Computed values

phosphorus vacancy near the interface of Al2O3 with the In-terminated (001) surface of InP, d = 2.0 Å into InP, measured from interface 1 (Al2O3 on the upper, cation-terminated (001) face of InP) | HISS (remark: one site in one model; one charge is only metastable; includes a wider rearrangement of the stack; the same calculation in HSE06 missed its lab check) | (+2/+1) charge transition level above the VBM of InP: -0.46 eV